Calculated properties

monoclinic Sn₄PtS₃Se₇ [Cm], nanosheet, 1-layer by r2SCAN+rVV10 (remark: doubtful) -> conduction-band effective mass 0.44 m0